Computed values

Compound & Space group & Case & Theory & Remark & Result \\
\hline
Au2BaGeS2Se2 & #5 & - & r2SCAN and r2SCAN+rVV10 & signs depend on the cell's orientation & r61^ion 3.50 pm/V; r63^ion -2.48 pm/V; r43^ion -2.38 pm/V; r32^ion -0.24 pm/V; r22^ion 0.12 pm/V; r52^ion -0.06 pm/V \\
AgCuIn2S8Sn2 & #44 & p-type transport & r2SCAN + spin-orbit coupling & The undoped crystal's own electrons and holes change the coefficient by 10 μV/K or more up to 10¹⁸ per cm³ at 600 K and up to 10¹⁹ at 900 K, and the second set's often at heavier doping and lower temperature too. Those values, of which some even have their sign reversed, hang on the gap, and on giving electrons and holes the same relaxation time. r2SCAN usually makes a gap too narrow. HSE06 gives these bands a gap of 1.38 eV & (PF/τ)_max (300 K) 31 ×10¹⁰ W/(m K² s); (PF/τ)_max (600 K) 37 ×10¹⁰ W/(m K² s); (PF/τ)_max (900 K) 39 ×10¹⁰ W/(m K² s) \\